Calculated properties

formula, symmetry, functional, remark, enthalpy of mixing ΔH_mix from the P-4m2 end members SnSiGe2 and SnSiC2 [meV/atom]
SnSiGeC, No. 25, MACE-MPA-0 (machine-learned potential), doubtful: the cell and its end members may not have kept one structure, 103.0